DFT results

CdNi3 [I4/mmm], in the unit cell of Ni3Ga by PET-OMat-S (machine-learned potential) -> bulk elastic modulus 275 GPa
BaLa2Nb2O9 [I4/mmm], +0.5% uniaxial strain parallel to [100] by PBEsol -> atomic volume 14 Å3/atom
CGaTi2 [R3m] by PBEsol -> atomic volume 13 Å3/atom
CrFe2Ru [P4mm] by LDA (remark: not the ground state) -> magnetic moment 1.1 μ_B/atom